DFT results

Formula, Space group, Theory, Remark, Result, measured
orthorhombic GeBrCl, "Pmn21, #31", optB86b-vdW, -, net magnetization 0.00 μB per atom, -
orthorhombic Ge2S3, "Cmcm, #63", r2SCAN+rVV10, -, atomic volume 25.2 Å^3/atom, -
orthorhombic Li3OsO4, "Cmmm, #65", "r2SCAN, for the best-conducting or the mean polarisation", -, lowest plasmon energy (best-conducting or mean polarization) 1.06 eV, -
tetragonal AcTh2, "I4/mmm, #139", PBEsol, -, atomic volume 33.4 Å^3/atom, -
tetragonal AgHg2SbI2, "I-42d, #122", r2SCAN, -, atomic volume 37.3 Å^3/atom, -
h-BN, "P63/mmc, #194", HSE06, -, calculated energy band gap 5.50 eV, "band gap 6.4 eV (hexagonal, approximate)"
cubic TiCo2Be, "Fm-3m, #225", r2SCAN, -, density 6.82 g/cm^3; energy relative to competing phases -44 meV/atom; atomization energy per atom 4.83 eV per atom; density of states at the Fermi level 0.08 per eV per atom, -
rhombohedral AgSiAs, "R3m, #160", r2SCAN, -, net magnetization 0.00 μB per atom, -
alpha-LaB3O6, -, r2SCAN, -, static dielectric constant κ 8.9, -
tetragonal Li2PdH2, "I4/mmm, #139", r2SCAN, -, ρph(300 K) along the most conductive axis 7.42 μΩ-cm; resistivity anisotropy ρ_max/ρ_min 18.30; ρph(77 K) from Ziman's formula with r2SCAN 0.79 μΩ-cm; phonon-limited (1/ρ)(dρ/dT) at T = 300 K from r2SCAN 0.56 % per K; r2SCAN Drude scattering time τ at 300 K 42.7 fs; Drude plasma frequency calculated with r2SCAN 3.25 eV, -
trigonal KNa2Bi3F12, "P3, #143", r2SCAN, -, net magnetization 0.00 μB per atom, -
hexagonal LiHg3, "P63/mmc, #194", r2SCAN+rVV10, -, "degree of current spin polarization (negative when minority-spin dominated) 0.0 %; vF (rms) 11.75 10⁵ m/s; ωp,min over all directions 6.27 eV; product of bulk resistivity and electron mean free path 12.8 10⁻¹⁶ Ω m²; ρλ along the best axis 10.1 10⁻¹⁶ Ω m²; resistivity times electron mean free path along the axis where the product is largest 14.8 10⁻¹⁶ Ω m²", -
hexagonal ThCd2, "P6/mmm, #191", PBEsol with the coupling to phonons, -, Sommerfeld coefficient 8.01 mJ/(mol K²), -
monoclinic HgGaF4, "P2/m, #10", r2SCAN, without LO-TO splitting, highest-frequency Γ mode without LO–TO splitting 635 cm-1, -
LiGaTeCl2, Pmn21, r2SCAN, -, atomic volume 27.3 Å^3/atom, -
tetragonal SbBO4, "I41/amd, #141", r2SCAN, -, high-frequency dielectric constant ε∞ 4.15; lowest zone-center optical phonon frequency 152 cm-1; highest zone-centre vibrational frequency including the LO shift 1148 cm-1; mean wavenumber of the polar vibrational modes 352 cm-1, -